We ran r2SCAN on Ti7Ga4B8 (space group P-6m2) and found that its magnetic moment is 0.00 μB/atom.